At the PBE+rVV10L level, SnGeHf₂O₈ (space group Cmm2, orthorhombic) shows a computed band gap E_g of 2.34 eV.

At the GW (G0W0@PBEsol) level, Li₃PS₄ (lithium thiophosphate) (space group I4̄2m, tetragonal) (under biaxial strain of +1.5% in the (110) plane) shows a computed band gap E_g of 4.53 eV.